crystal, space group, case, expt., method, result
AcCrO3, No. 221, -, -, DFT (PBEsol), ρ 9.20 g cm⁻³; formation energy ΔEcp relative to the most competing phases -156 meV/atom
Zr2Si2AsSe, No. 99, -, -, DFT (r2SCAN), ρ 5.93 g cm⁻³; formation energy ΔEcp relative to the most competing phases 47 meV/atom; cohesive energy 5.35 eV atom⁻¹; DOS at the Fermi level 0.28 per eV per atom
Zn2Ru5Te12, No. 31, -, -, r2SCAN+rVV10, ρ 8.00 g cm⁻³; formation energy ΔEcp relative to the most competing phases 37 meV/atom; cohesive energy 3.92 eV atom⁻¹
Nb5Ge3, No. 140, -, "density = 8.55 g/cm³ (W5Si3 type, X-ray density)", DFT (r2SCAN), ρ 8.50 g cm⁻³; formation energy ΔEcp relative to the most competing phases 13 meV/atom; cohesive energy 6.02 eV atom⁻¹; DOS at the Fermi level 0.45 per eV per atom
Ga2Si2O7, No. 12, -, -, DFT (r2SCAN), ρ 4.47 g cm⁻³; formation energy ΔEcp relative to the most competing phases 60 meV/atom; cohesive energy 5.71 eV atom⁻¹
CaLaAgSe2S, Pnma, -, -, DFT (r2SCAN), ρ 5.26 g cm⁻³; formation energy ΔEcp relative to the most competing phases 64 meV/atom; cohesive energy 4.59 eV atom⁻¹
beryllium silicon nitride (BeSiN2), No. 115, -, "BeSiN2 (wurtzite, P63mc): density = 3.12 g/cm³ (pycnometric)", r2SCAN+rVV10, ρ 3.28 g cm⁻³; formation energy ΔEcp relative to the most competing phases 9 meV/atom; cohesive energy 6.02 eV atom⁻¹
Y7Ac8ScO24, No. 2, -, -, DFT (r2SCAN), ρ 7.56 g cm⁻³; formation energy ΔEcp relative to the most competing phases 7 meV/atom; cohesive energy 6.98 eV atom⁻¹
nickel subsulphide (Ni3S2), No. 155, spin-paired calculation, "Ni3S2 (R32): density = 5.87 g/cm³, cohesive energy = 4.3 eV per atom", DFT (r2SCAN), ρ 6.08 g cm⁻³; cohesive energy 4.38 eV atom⁻¹; DOS at the Fermi level 0.406 per eV per atom
Li5Au5Sb, No. 156, -, -, r2SCAN+rVV10, ρ 10.52 g cm⁻³; formation energy ΔEcp relative to the most competing phases 42 meV/atom; cohesive energy 3.18 eV atom⁻¹; DOS at the Fermi level 0.22 per eV per atom
Rb2SnBr2F2, No. 62, -, -, r2SCAN+rVV10, ρ 4.00 g cm⁻³; cohesive energy 3.59 eV atom⁻¹
BiCuOSe, P4/nmm, -, "density = 8.9 g/cm³ (298 K, theoretical density from unit cell)", r2SCAN+rVV10, ρ 8.95 g cm⁻³; formation energy ΔEcp relative to the most competing phases -11 meV/atom; cohesive energy 3.82 eV atom⁻¹
CuZnO2, No. 5, -, -, r2SCAN+U, ρ 6.79 g cm⁻³; formation energy ΔEcp relative to the most competing phases 107 meV/atom
body-centered tetragonal zinc monoxide, -, -, "ZnO (P63mc): density = 5.61 g/cm³ (bulk), cohesive energy = 3.78 eV per atom (printed per chemical bond, four bonds per atom pair)", DFT (r2SCAN), ρ 5.45 g cm⁻³; formation energy ΔEcp relative to the most competing phases 33 meV/atom; cohesive energy 3.73 eV atom⁻¹
Zn3P2, Ia-3, -, "Zn3P2 (tetragonal, P42/nmc): density = 4.55 g/cm³ (286 K)", DFT (r2SCAN), ρ 4.70 g cm⁻³; formation energy ΔEcp relative to the most competing phases 25 meV/atom; cohesive energy 2.48 eV atom⁻¹
Pd2Al, No. 225, -, Pd2Al (Pnma): density = 9.339 g/cm³ (X-ray), DFT (PBEsol), ρ 8.40 g cm⁻³; formation energy ΔEcp relative to the most competing phases 192 meV/atom; DOS at the Fermi level 0.19 per eV per atom